Simulation summary

We ran LAK on r2SCAN geometries on a Zn atom (bonded to 4 O; to 5 O without the defect; 3.11 Å from the defect) at interstitial H (charge +1; as a hydroxyl; nearest metals Zn at 2.4 Å, Zn at 2.4 Å, Zn at 2.6 Å, Zn at 2.6 Å and In at 2.7 Å) in amorphous In-Zn oxide (In:Zn = 1:5) (remark: such values missed their lab check; a learned potential made the glass) and found that its ⁶⁷Zn quadrupole coupling constant (C_Q) is -19.9 MHz.
When an In atom (neighbours O at 2.11, 2.24, 2.24, 2.33 and 2.38 Å; H at 1.76 Å; nearest metal Zn at 3.13 Å; 1.76 Å from the defect) at interstitial H (charge -1; as H on metal; nearest metals In at 1.8 Å, Zn at 2.7 Å, In at 2.9 Å, In at 3.3 Å and Ga at 3.3 Å) in amorphous In-Ga-Zn-O (In:Ga:Zn = 10:1:1) is calculated with DFT-r2SCAN (remark: not checked against measurements; a learned potential made the glass; the structure isn't a minimum in HSE06; usually not the lowest form at this charge; without the cell's charged background, about 0.2 eV higher per unit of positive charge; with the core hole its sign may differ), the In 1s BE shift (initial state only) vs. mean In BE of the defect-free film is 0.11 eV and the defect-induced initial-state shift in the In 1s binding energy of the same atom is -0.71 eV.